Calculated properties

magnesium cadmium telluride (MgCd₇Te₈) (Fmm2), antimony substituting for tellurium (SbTe) (site 1 of 4), 1 in every 24 substituted by DFT (LDA) -> calculated widest gap near the Fermi level 0.503 eV, calculated gap between filled and empty levels 0.000 eV
ScZr8 (I4/mmm), (001) surface, 8.8 Å film by r²SCAN+SOC -> density of states within about 0.2 eV of the Fermi level 1.782 states/eV per atom
CaSi2 (I41/amd), Cd substituting for Ca, 1 in 18 by MS-PBEl -> density of states within about 0.4 eV of the Fermi level 0.285 states/eV per atom
vanadium tungsten nitride (V₃W₃N₄) (P4mm), neutral nitrogen vacancy (Vac_N) (site 1 of 4), 40-atom host supercell, chemical potentials taken from the elemental phases by DFT-PBEsol -> formation energy 1.90 eV
magnesium yttrium platinum silicide (Mg₃Y₃PtSi₂) (P6̄2m) by DFT-r2SCAN -> density of states within about 0.4 eV of the Fermi level 0.349 states/eV per atom
zirconium indium nitride (Zr₃InN₂) (P6₃/mmc), sulfur substituting for nitrogen (SN), 1 in every 12 substituted by DFT-r2SCAN -> density of states within about 0.4 eV of the Fermi level 0.419 states/eV per atom
PbFAt (P4/nmm), free-standing 2D crystal, 1-layer-thick film by r²SCAN+rVV10 -> cleavage energy 0.26 J/m²
Ba-Ag-Sn compound Ba₅Ag₂Sn (Fmmm), neutral tin vacancy (VSn), 32-atom host supercell, chemical potentials taken from the elemental phases by DFT (LDA) (remark: doubtful: it includes the strain energy of another functional's geometry) -> formation energy 2.85 eV
indium aluminum arsenide (InAlAs₂) (P3m1), (112̄0) surface plane, film thickness 4.1 Å by DFT-r2SCAN -> electron affinity 3.56 eV
calcium silver gallium nitride (Ca₂AgGaN) (P2₁/m), (001) surface plane, film thickness 7.4 Å by HSE12s -> work function 2.43 eV
CdSnCl6 (R-3) by revTPSS (remark: doubtful) -> hole mass (harmonic mean over directions) 2.008 m_e
Pt-Ag compound Pt₂Ag, (112̄0) thin film, approximately 12 Å thick, {110} in cubic notation, with lithium replacing the outermost silver by DFT-PBEsol -> mean distance to the nearest neighbour 2.684 Å, height between the outermost atoms 11.37 Å, distance from a replaced site to the nearest atom of the rest of the film 2.747 Å
SeS (P2₁2₁2₁), antimony substituting for sulfur (SbS) (site 2 of 2), 1 in every 16 substituted by DFT (LDA) -> calculated widest gap near the Fermi level 0.696 eV, calculated gap between filled and empty levels 0.000 eV
Cs2CuAuBr6 (I4/mmm), (100) surface, 3.8 Å film by DFT-HSE06 -> calculated band gap 1.48 eV
At (Cmce), free-standing 2D crystal, layer count 3 by rVV10 -> calculated band gap 0.44 eV
Y₄Ni₂Si₃Ge (Cm) by DFT-PBEsol -> density of states within about 0.4 eV of the Fermi level 0.652 states/eV per atom, energy of mixing from Y2NiSi2 and Y2NiGe2 in the C2/m structure 5.458 meV/atom